rVV10 predicts that trigonal Se3 Te1 V1 Zr1 (space group P3m1, no. 156) has a lowest optical phonon at the zone centre (negative if imaginary) of 26.04 cm⁻¹.
DFT (r2SCAN) predicts that tetragonal Cu1 Ir2 Zn1 (space group P4mm, no. 99) (+0.75% uniaxial strain parallel to [100]) has a lowest optical phonon at the zone centre (negative if imaginary) of 111.5 cm⁻¹.
DFT (r2SCAN) predicts that W4AlGe (space group I422) has a lowest optical phonon at the zone centre (negative if imaginary) of 95.06 cm⁻¹.
HSE03+SOC gives rhombohedral K1 Lu2 Nb1 O6 (space group R3, no. 146) a lowest optical phonon at the zone centre (negative if imaginary) of 96.91 cm⁻¹.
DFT (PBEsol) gives orthorhombic Cu2 S3 Sn1 (space group Imm2, no. 44) (at 6 GPa) a lowest optical phonon at the zone centre (negative if imaginary) of 55.18 cm⁻¹.
DFT (r2SCAN) predicts that trigonal Ga3 In1 P1 Sb3 (space group P3m1, no. 156) (-1% uniaxial strain parallel to [1-100]) has a lowest optical phonon at the zone centre (negative if imaginary) of 33.00 cm⁻¹.
rVV10 gives Cu3Au-type VIr₃ (at 9 GPa) a lowest optical phonon at the zone centre (negative if imaginary) of 125.4 cm⁻¹.
DFT (PBEsol) predicts that monoclinic Ag2 Hg1 Se3 Si1 Te1 (space group Cm, no. 8) (-0.75% equibiaxial strain in (001)) has a lowest optical phonon at the zone centre (negative if imaginary) of 15.94 cm⁻¹.
DFT (PBEsol) gives tetragonal Cs2 Se4 Ta1 Tl1 (space group I-42m, no. 121) a lowest optical phonon at the zone centre (negative if imaginary) of 29.06 cm⁻¹, a mean electronic relative permittivity of 5.080, a long-wavelength refractive index (mean over directions) of 2.254 and a birefringence (extraordinary less ordinary index) of 0.418.
SevenNet-0 (machine-learned potential) gives tetragonal Pt1 Ru2 W1 (space group P4/mmm, no. 123) a lowest optical phonon at the zone centre (negative if imaginary) of 70.53 cm⁻¹.
DFT-LDA gives TaRh (space group P4/mmm) a lowest optical phonon at the zone centre (negative if imaginary) of 142.8 cm⁻¹.
PET-OMat-S (machine-learned potential) predicts that L12 TiPt₃ (space group Pm-3m, no. 221) (+1% uniaxial strain parallel to [111]) has a lowest optical phonon at the zone centre (negative if imaginary) of 96.10 cm⁻¹.
MACE-MPA-0 (machine-learned potential) predicts that Ta3WCo2 (space group Fmm2) has a lowest optical phonon at the zone centre (negative if imaginary) of 85.72 cm⁻¹.
DFT (PBEsol) gives rhombohedral Au2 Cu1 Sn1 (space group R3m, no. 160) (-1% equibiaxial strain in (10-10)) a lowest optical phonon at the zone centre (negative if imaginary) of 78.28 cm⁻¹.
DFT (PBEsol) gives Sc2TiSnO7 (space group Cm) a lowest optical phonon at the zone centre (negative if imaginary) of 80.72 cm⁻¹, a mean electronic relative permittivity of 4.217 and a long-wavelength refractive index (mean over directions) of 2.054.
DFT (r2SCAN) gives rhombohedral As2 In7 P5 (space group R3m, no. 160) a lowest optical phonon at the zone centre (negative if imaginary) of 28.91 cm⁻¹, a mean lattice thermal conductivity at 300 K of 26.88 W/(m K), a lattice thermal conductivity across the c axis at 300 K of 29.23 W/(m K), a lattice thermal conductivity along the c axis at 300 K of 22.16 W/(m K) and a mean lattice thermal conductivity at 300 K with a single isotope of each element of 26.98 W/(m K).
DFT (r2SCAN) predicts that cubic Al1 Bi1 Nb6 (space group Pm-3, no. 200) (using the Nb₆InBi cell parameters) has a lowest optical phonon at the zone centre (negative if imaginary) of 87.19 cm⁻¹.
DFT (PBEsol) gives tetragonal Ba1 Fe1 P2 Rh1 (space group I-4m2, no. 119) (+1% uniaxial strain parallel to [001]) a lowest optical phonon at the zone centre (negative if imaginary) of 87.53 cm⁻¹.
MACE-MPA-0 (machine-learned potential) predicts that tetragonal Mn1 P1 Zn1 (space group P4/nmm, no. 129) has a lowest optical phonon at the zone centre (negative if imaginary) of 96.12 cm⁻¹.
hybrid DFT (HSE06) gives antifluorite Li₂Te ((001)-plane biaxial strain: -1.5%, cell clamped out of plane) a lowest optical phonon at the zone centre (negative if imaginary) of 266.2 cm⁻¹.
CHGNet 0.3.0 (machine-learned potential) predicts that SbFeO3 (space group Pm) (remark: not the ground state) has a lowest optical phonon at the zone centre (negative if imaginary) of -125.1 cm⁻¹.
DFT (PBEsol) predicts that hexagonal Ga3 Mg3 Pd1 Pt2 (space group P-62m, no. 189) has a lowest optical phonon at the zone centre (negative if imaginary) of 65.49 cm⁻¹.
DFT (r2SCAN) gives orthorhombic Cd1 Pb4 S2 Se3 (space group Imm2, no. 44) a lowest optical phonon at the zone centre (negative if imaginary) of -46.30 cm⁻¹.
DFT (r2SCAN) predicts that monoclinic Ge2 Si2 Sn1 (space group Cm, no. 8) (at 0.5 GPa) has a lowest optical phonon at the zone centre (negative if imaginary) of 60.77 cm⁻¹.